First-principles data

We ran rev-vdW-DF2//r2SCAN+rVV10 on Si2Cl6 adsorbed on Si(100)-(2×1), with one H on each dimer atom (1.18 nm² cell) (remark: not checked against measurements) and found that its molecular adsorption energy (negative if bound) is -0.46 eV.
We ran HSE06 on r2SCAN+rVV10 geometries on a vacuum-separated ZrO2 (111) slab containing 2 cation planes and constructed from the non-centrosymmetric orthorhombic structure (space group Pca2_1) (P ∥ c, 4 H2O(ads) per face, 46 Å² cell) (remark: this method missed its lab check; some molecules are loosely bound and turn easily; sensitive to the arrangement of H; the k-mesh can miss a band edge) and found that its ionisation energy (from the bulk band edge, polarization's positive face) is 6.49 eV and its ionisation energy (from the bulk band edge, polarization's negative face) is 6.87 eV.